With r²SCAN, we obtain for cubic Au2CuNi in Fm-3m, #225 a net magnetic moment μ of 0.0 μ_B/atom.